Calculated properties

Ti₃HfC₂N₂ (space group R3m, rhombohedral)
functional: DFT-r2SCAN
a-axis lattice constant: 3.094 Å
unit-cell edge length c: 30.12 Å
mass per unit volume: 7.465 g/cm^3
nearest-neighbor distance averaged over all atoms: 2.160 Å
minimum interatomic distance: 2.127 Å

(010)-oriented GeSi₂ surface (space group P2₁/m, monoclinic), H-passivated thin film, t = 7.8 Å
functional: DFT-HSE06
calculated energy gap: 1.83 eV

RhAg2Zn5 (space group I4/mmm)
functional: DFT-PBEsol
lowest zone-center optical phonon frequency (negative if imaginary): 86.08 cm-1

AlNiRuMg (space group F4̄3m, cubic)
functional: SevenNet-l3i5 (machine-learned potential)
polycrystalline longitudinal sound velocity: 5.634 km/s
transverse sound velocity vt of the polycrystalline aggregate: 2.568 km/s
Debye temperature derived from elastic moduli: 361.4 K